{"compound": "RuPt", "space_group": "Pm-3m", "system": "on the lattice of RuAl", "method": "HSE06 hybrid DFT", "computed E_gap [eV]": 0.00}